First-principles data

With DFT-PBEsol, we obtain for tetragonal PdSi$_2$ (#140) an elastic stiffness coefficient c$_{33}$ of 231.6 GPa, an elastic stiffness coefficient c$_{44}$ of 17.32 GPa, a Poisson's ratio (Hill) of 0.388, a longitudinal sound speed in the polycrystalline material of 5.729 km s⁻¹, an aggregate shear-wave velocity V$_S$ of 2.450 km s⁻¹ and a Debye temperature from elastic constants of 336.8 K. With DFT (LDA), we obtain for K3Sb (P63/mmc) an elastic stiffness coefficient c$_{33}$ of 35.41 GPa, an elastic stiffness coefficient c$_{44}$ of 5.81 GPa, a Poisson's ratio (Hill) of 0.282, a longitudinal sound speed in the polycrystalline material of 3.322 km s⁻¹, an aggregate shear-wave velocity V$_S$ of 1.830 km s⁻¹ and a Debye temperature from elastic constants of 179.5 K.